cadmium telluride(11$\bar{2}$0) surface (space group #186) / r²SCAN / E$_{surf}$: 0.26 J/m^2
Hf$_4$GaN$_2$(10$\bar{1}$2) surface (space group #194) / r²SCAN / E$_{surf}$: 1.98 J/m^2
Hf$_2$TcIr(110) surface (space group #225) / r²SCAN / E$_{surf}$: 2.60 J/m^2
ScNb$_3$O$_9$(11$\bar{2}$) surface (space group #11) / r²SCAN / E$_{surf}$: 0.65 J/m^2
Zr$_4$GeSb$_7$(100) surface (space group #6) / r²SCAN / E$_{surf}$: 0.92 J/m^2
Zn$_2$HfO$_4$(001) surface (space group #91) / r²SCAN / E$_{surf}$: 1.21 J/m^2
Fe7Pt (space group Im-3m), (321) surface / r²SCAN / E$_{surf}$: 2.53 J/m^2
CaRhSi$_2$(131) surface (space group #63) / r²SCAN / E$_{surf}$: 1.10 J/m^2
In$_3$AsS$_3$(0001) surface (space group #160) / r2SCAN+rVV10 / E$_{surf}$: 0.33 J/m^2
ScMg$_3$Pt$_4$(110) surface (space group #51) / r²SCAN / E$_{surf}$: 1.60 J/m^2
La$_7$Pb$_3$O$_2$(010) surface (space group #65) / r2SCAN+rVV10 / E$_{surf}$: 0.64 J/m^2
Bi$_2$MnScO$_6$(010) surface (space group #14) / r²SCAN / E$_{surf}$: 0.75 J/m^2